First-principles data

Crystal  Symmetry  System  Functional  Result
HgCrIrO₆  C2, monoclinic  193Ir Mössbauer spectroscopy  r²SCAN  QS(Ir) 1.38 mm/s; principal component of the electric field gradient at the iridium site 7.78 ×10²¹ V/m²; EFG asymmetry parameter η at the Ir site 0.98
SrIr₄P₃  P4/mmm, tetragonal  193Ir Mössbauer spectroscopy  r²SCAN  QS(Ir) -1.20 mm/s; principal component of the electric field gradient at the iridium site -7.40 ×10²¹ V/m²; EFG asymmetry parameter η at the Ir site 0.56
YIrO5  C2/c  193Ir Mössbauer spectrum  r²SCAN  QS(Ir) -2.73 mm/s; principal component of the electric field gradient at the iridium site -17.6 ×10²¹ V/m²; EFG asymmetry parameter η at the Ir site 0.13
Pd2AuAl3  P4/mmm  197Au Mössbauer spectrum  r²SCAN  QS(Au) -0.40 mm/s; principal component of the electric field gradient at the gold site -3.80 ×10²¹ V/m²; EFG asymmetry parameter η at the Au site 0.00
CaMgAu₄  P6/mmm, hexagonal  197Au Mössbauer spectroscopy  r²SCAN  QS(Au) 2.18 mm/s; principal component of the electric field gradient at the gold site 20.6 ×10²¹ V/m²; EFG asymmetry parameter η at the Au site 0.00
Y₇Ir₂Bi₂  Imm2, orthorhombic  193Ir Mössbauer spectroscopy  r²SCAN  QS(Ir) -4.10 mm/s; principal component of the electric field gradient at the iridium site -23.4 ×10²¹ V/m²; EFG asymmetry parameter η at the Ir site 0.94
Pd₂PtCu₂Au₂  C2/m, monoclinic  197Au Mössbauer spectroscopy  r²SCAN  QS(Au) -0.59 mm/s; principal component of the electric field gradient at the gold site -5.18 ×10²¹ V/m²; EFG asymmetry parameter η at the Au site 0.67
AgAu(CN)₄  P2/c, monoclinic  197Au Mössbauer spectroscopy  r²SCAN  QS(Au) 6.77 mm/s; principal component of the electric field gradient at the gold site 63.8 ×10²¹ V/m²; EFG asymmetry parameter η at the Au site 0.02
ZnPt₂AuO₆  Cmmm, orthorhombic  197Au Mössbauer spectroscopy  r²SCAN  QS(Au) 3.57 mm/s; principal component of the electric field gradient at the gold site 33.4 ×10²¹ V/m²; EFG asymmetry parameter η at the Au site 0.19
AgMnIrCl₆  P3̄1c, trigonal  193Ir Mössbauer spectroscopy  r²SCAN  QS(Ir) -0.05 mm/s; principal component of the electric field gradient at the iridium site -0.34 ×10²¹ V/m²; EFG asymmetry parameter η at the Ir site 0.00
KNiIrBr₆  P312, trigonal  193Ir Mössbauer spectroscopy  r²SCAN+rVV10  QS(Ir) 0.34 mm/s; principal component of the electric field gradient at the iridium site 2.22 ×10²¹ V/m²; EFG asymmetry parameter η at the Ir site 0.00
MgIr₂Ga₃  Cmmm, orthorhombic  193Ir Mössbauer spectroscopy  r²SCAN  QS(Ir) -1.60 mm/s; principal component of the electric field gradient at the iridium site -10.4 ×10²¹ V/m²; EFG asymmetry parameter η at the Ir site 0.10
Y₂IrInC  P4/mmm, tetragonal  193Ir Mössbauer spectroscopy  r²SCAN  QS(Ir) -8.45 mm/s; principal component of the electric field gradient at the iridium site -54.8 ×10²¹ V/m²; EFG asymmetry parameter η at the Ir site 0.00
Sr₂IrSi  R3m, rhombohedral  193Ir Mössbauer spectroscopy  r²SCAN+rVV10  QS(Ir) 3.16 mm/s; principal component of the electric field gradient at the iridium site 20.5 ×10²¹ V/m²; EFG asymmetry parameter η at the Ir site 0.00
Nb₂VIr  Ama2, orthorhombic  193Ir Mössbauer spectroscopy  r²SCAN  QS(Ir) -0.36 mm/s; principal component of the electric field gradient at the iridium site -2.25 ×10²¹ V/m²; EFG asymmetry parameter η at the Ir site 0.56
ZrCoIrZn  F4̄3m, cubic  193Ir Mössbauer spectroscopy  r²SCAN  QS(Ir) -0.25 mm/s; principal component of the electric field gradient at the iridium site -1.63 ×10²¹ V/m²; EFG asymmetry parameter η at the Ir site 0.00
Fe5Ni2Ir  I4/mmm  193Ir Mössbauer spectrum  r²SCAN  QS(Ir) -0.58 mm/s; principal component of the electric field gradient at the iridium site -3.77 ×10²¹ V/m²; EFG asymmetry parameter η at the Ir site 0.00
Pd₂CuAgAu₄  P4/mmm, tetragonal  197Au Mössbauer spectroscopy  r²SCAN  QS(Au) -0.24 mm/s; principal component of the electric field gradient at the gold site -2.21 ×10²¹ V/m²
Y3Ir2Pd  Cmmm  193Ir Mössbauer spectrum  r²SCAN  QS(Ir) -1.04 mm/s; principal component of the electric field gradient at the iridium site -6.64 ×10²¹ V/m²; EFG asymmetry parameter η at the Ir site 0.28
RbAuP  Cmce, orthorhombic  197Au Mössbauer spectroscopy  r²SCAN+rVV10  QS(Au) -7.58 mm/s; principal component of the electric field gradient at the gold site -70.3 ×10²¹ V/m²; EFG asymmetry parameter η at the Au site 0.31
TiIr₂Al₈  Immm, orthorhombic  193Ir Mössbauer spectroscopy  r²SCAN  QS(Ir) -2.96 mm/s; principal component of the electric field gradient at the iridium site -19.0 ×10²¹ V/m²; EFG asymmetry parameter η at the Ir site 0.26
EuAu2Ge2  I4/mmm  197Au Mössbauer spectrum  r²SCAN  QS(Au) -0.54 mm/s; principal component of the electric field gradient at the gold site -5.11 ×10²¹ V/m²; EFG asymmetry parameter η at the Au site 0.01
PdAuGa₂  C2/m, monoclinic  197Au Mössbauer spectroscopy  r²SCAN  QS(Au) -3.66 mm/s; principal component of the electric field gradient at the gold site -31.9 ×10²¹ V/m²; EFG asymmetry parameter η at the Au site 0.72
Zr4Ir2In5  P2/m  193Ir Mössbauer spectrum  r²SCAN  QS(Ir) 5.16 mm/s; principal component of the electric field gradient at the iridium site 32.5 ×10²¹ V/m²; EFG asymmetry parameter η at the Ir site 0.43